Ga₃O₃N [#166] was studied in DFT-HSE06, where its calculated energy band gap equals 3.39 eV.
Within DFT-HSE06, the barium lead vanadium oxide BaPb₈V₆O₂₄ [#164] is found to have a calculated energy band gap of 4.32 eV.
LiTlCuInS4 [I-4] was studied in DFT-HSE06, where its calculated energy band gap equals 1.25 eV.
Within DFT-HSE06, ZnNdPO [#166] (remark: 4f levels left out) is found to have a calculated energy band gap of 2.00 eV.